First-principles data

Formula, System, Theory, Remark, Quadrupole coupling C_Q of ¹⁷O [MHz]
InGaZnO4 (amorphous), "O atom (bonded to 1 In, 1 Ga and 2 Zn; 3.32 Å from the defect) at an O vacancy (charge +2; the missing O was bonded to 1 In, 1 Ga and 1 Zn; nearest metals Ga at 2.3 Å, In at 2.5 Å, Zn at 2.7 Å, Ga at 2.7 Å and Ga at 3.2 Å)", LAK on r2SCAN geometries, such values missed their lab check; a learned potential made the glass, 1.79